Calculations on Sr_Hf-In_Hf in monoclinic hafnium(IV) oxide with DFT-HSE06 yield a net magnetic moment of the defect with charge -3 of 0 Bohr magnetons.

Calculations on Mg_Hf-La_Hf in ordered Hf0.5Zr0.5O2 in Pc, No. 7 (ordered alloy) with DFT-HSE06 (remark: the host may rearrange around La_Hf–Mg_Hf(+2); another spin is within 0.1 eV) yield a net magnetic moment of the defect with charge +2 of 3 Bohr magnetons.